crystal	symmetry	case	method	result
cubic TiTaMnNi	F-43m, cubic	using the TiTaMnIr cell parameters	GGA-PBEsol	electronic DOS in a window of about ±0.2 eV centered on the Fermi energy 1.141 states/eV per atom; Fermi velocity averaged over the Fermi surface 2.729 10⁵ m/s; largest single-site spin moment (m_max) 0.000 μ_B
NiWP2	P63/mmc	-	HSE	electronic DOS in a window of about ±0.2 eV centered on the Fermi energy 0.185 states/eV per atom